Calculated properties

At the r2SCAN level, Zr3AlSe [Cmcm] (on the lattice of Zr3AlS) shows a nearest-neighbor distance averaged over all atoms of 2.596 Å and an average nearest-neighbor distance at the 6-coordinate Se site of 2.575 Å.
According to HSE06+D3, SnSc₆Te₁₀ [R3̄m] (+1.5% (0001) biaxial strain) has a cell volume per atom of 31 A^3/atom.
According to v2-sregTM, V₆InSn [Pm3̄] has a N(E) within ~0.2 eV of EF of 1.750 states/eV per atom.
At the LDA level, Ca₃FeNb₂O₉ [P3̄m1] (under 12 GPa pressure) shows a computed minimum direct band gap of 0.925 eV.
At the r2SCAN level, In4Al3NAs6 [R3m] shows a cell volume per atom of 24 A^3/atom.
At the r2SCAN+rVV10 level, V3Ta5 [P4/mmm] shows a N(E) within ~0.2 eV of EF of 1.558 states/eV per atom.
At the r2SCAN level, RbLa₂TlSe₄ [P6̄m2] shows a computed band gap of 2.4 eV.
According to SCAN+rVV10, BaPtO₃ [Cmcm] has a computed band gap of 1.2 eV.
At the PBEsol level, ordered Zr₀.₅Ti₀.₅PdSi [R3m] shows a directionally averaged hole effective mass (harmonic mean) of 0.769 m_e and a 50th-percentile optical transition energy of 2.599 eV.
According to N12, Ba₂CuAgSb₂ [P6̄m2] (uniaxial strain ∥ [112̄0]: +2%) has an E_strain of 2.602 meV per atom and an applied uniaxial stress (σ > 0 for tension) of 1.503 GPa.
According to PBEsol, Co₈Fe₄AlSi₃ [Pm3̄m] has a heat of formation of -0.4 eV/atom.
At the LDA+U level, Cu₂CdSnO₄ [C2] shows a total magnetic moment per atom of 0.1 μB/atom.
According to PBEsol, Y₆PdIn₂ [P6̄2m] has a N(E) within ~0.2 eV of EF of 1.480 states/eV per atom.
At the PET-MAD-S 1.6 (machine-learned potential) level, IrPd₄Zn₅ [P4/mmm] shows a cell volume per atom of 14 A^3/atom.
According to PBEsol, Ti2Pt2In [P4/mbm] has a reflectivity R(λ = 589 nm) of 57.24 %, an extinction coefficient at 589 nm of 3.504, a refractive index n (λ = 193 nm) of 1.040 and an extinction coefficient at 193 nm of 2.259.
At the LDA level, TiTa2Cu [P4mm] shows a computed band gap of 0.0 eV.
According to r2SCAN, HfRhGa [P6̄2m] has an elastic constant C11 of 258.4 GPa, an elastic constant C12 of 129.3 GPa, an elastic constant C13 of 166.1 GPa, an elastic constant C33 of 130.6 GPa and an elastic constant C44 of 81.78 GPa.
According to optPBE-vdW, Cu₂In₃Bi₂ [C2/m] (with the lattice vectors of Cu₂In₃Sn₂) has a N(E) within ~0.2 eV of EF of 0.357 states/eV per atom.
At the r2SCAN level, NiAl₂B₂ [P4/mbm] shows a bulk modulus B0 of 194 GPa.
At the PBEsol level, TaSi₃C₄ [Amm2] shows an elastic Debye temperature θD of 652.9 K.
At the PET-OMat-S (machine-learned potential) level, Al₂Co₃ [R3̄m] shows a heat of formation of -0.3 eV/atom.
According to HSE06+D3, C₈H₆Se₂ [P2₁/c] (under 1 GPa pressure) has a computed minimum direct band gap of 3.313 eV and a directionally averaged hole effective mass (harmonic mean) of 2.202 m_e.
According to HSE06, YMn₃Ga₉ [C2/m] (uniaxial strain ∥ [001]: +3%) has a N(E) within ~0.4 eV of EF of 0.318 states/eV per atom, a spin polarization near the Fermi level of -26.25 % and a max. atomic spin moment ms of 3.576 μ_B.
According to LDA+U, Ba2Sr4TiO8 [I4/mmm] has a cell volume per atom of 17 A^3/atom.